DFT results

| formula | case | theory | remark | lower bound on the uptake rate on Cu(111) relative to that on SiO₂ at 150 °C, as log10 | lower bound on the uptake rate on Cu(111) relative to that on SiO₂ at 250 °C, as log10 | lower bound on the uptake rate on Cu(111) relative to that on SiO₂ at 350 °C, as log10 | maximum log10 ratio of uptake rates, Cu(111) over SiO₂, at 150 °C (upper bound) | maximum log10 ratio of uptake rates, Cu(111) over SiO₂, at 250 °C (upper bound) | maximum log10 ratio of uptake rates, Cu(111) over SiO₂, at 350 °C (upper bound) |
|---|---|---|---|---|---|---|---|---|---|
| bare Cu(111) vs. a-SiO₂ (4.1 OH/nm²) | initial uptake of tetrakis(dimethylamido)zirconium after the inhibitor acetylacetone (enol) (100 Pa; a full layer wherever it stays), P_prec = 10 Pa | transition-state theory on r2SCAN+rVV10 (no better than guessing on published processes) | this method missed its lab check on sticking probabilities; first steps on ideal surfaces, not a film's selectivity; one patch of a glass that a learned potential made; the limits are for a further step that takes 1 s or no time; the slab has a lower form; this approach missed its lab check on selectivity; uptake on Cu(111) may be too high; uptake on SiO2 may be too high | -15.7 | -16.8 | -17.5 | -2.7 | -3.7 | -4.4 |